{"formula": "A-type La₂O₃", "case": "Ti substitutional on La, in the q = +1 charge state", "xc": "r2SCAN", "remark": "such values missed their lab check, which had only other elements", "initial-state La 3d binding-energy shift from the perfect crystal (mean over 3 atoms 3.4 Å from the defect's centre) [eV]": 0.21, "initial-state La 3d binding-energy shift from the perfect crystal (mean over 5 atoms 4.0 Å from the defect's centre) [eV]": 0.22}